DFT results

compound  symmetry  case  observed  functional  remark  E_vac − E_CBM [eV]
sodium hexafluoroarsenate(001)  Fm-3m  8.1 Å thin film  -  DFT-LDA  -  5.0
BaSrZr2O6  I-42m  (100) surface, 5.8 Å film  -  DFT (PBEsol)  -  1.4
Cd₄ZnS₃Se₂(100)  Imm2  6.2 Å thin film  -  optB86b-vdW  -  4.2
ordered Ga₀.₄In₀.₆As(11-20)  R3m  8.4 Å thin film  -  DFT-LDA  -  4.1
MgZnF4  Cmmm  (100) surface, 6.5 Å film  -  DFT-LDA  -  4.9
strontium magnesium tungstate(100)  I4/m  11.0 Å thin film  -  DFT (PBEsol)  -  3.6
matlockite-type calcium hydride bromide  -  isolated sheet, 2 layers thick  -  r2SCAN+D3(BJ)  -  2.5
antimony tritelluride  R-3m  isolated sheet, 1 monolayer  -  HSE06 hybrid DFT  -  4.1
Na₂TaNbO₆(11-20)  R-3  5.5 Å thin film  -  DFT (PBE)  -  2.4
GaAl₂P₃(11-20)  P3m1  3.9 Å thin film  -  HSE06@PBE  -  3.4
ordered Si₀.₅Sn₀.₅(010)  Amm2  H-capped slab of thickness 12.7 Å  -  DFT-LDA  -  3.6
alpha-cristobalite silicon dioxide(001)  P4₁2₁2  10.7 Å thin film  SiO2 (amorphous): electron affinity = 0.9 eV (300 K, approximate)  r2SCAN+D4  -  4.2
WMoO6  Pmc21  sheet, 1 layer  -  RPBE  doubtful  7.4
SnPtSeS3  -  sheet  -  WC  doubtful  4.6
ordered Sn₀.₅Ge₀.₅O₂(001)  P-42₁m  18.3 Å thin film  -  DFT (PBEsol)  -  5.7
ScGaAlN₃(010)  Imm2  4.4 Å thin film  -  DFT (PBE)  -  2.6
ordered Hf₀.₅Zr₀.₅O₂(010)  P2₁/m  7.2 Å thin film  -  LAK  -  2.2
AlGaPAs(010)  Pmc2₁  20.4 Å thin film  -  MS2  -  4.1
monoclinic KO₃Cl(010)  -  8.4 Å thin film  -  DFT-LDA  -  2.1
MgCdZnO3  Imm2  (100) surface, 5.0 Å film  -  DFT-LDA  -  4.7
ordered GaTe₀.₅Se₀.₅  P6₃mc  isolated sheet, 2 layers thick  -  PBE+D3  doubtful  3.8
In₃Al₂As₄Sb(11-20)  R3m  6.5 Å thin film  -  DFT (PBE)  -  4.6
LaYO3  P3m1  (11-20) surface, 3.8 Å film  -  optB88-vdW  -  1.8
ordered InTe₀.₅Se₀.₅  -  isolated sheet  -  DFT (PBE)  doubtful  4.2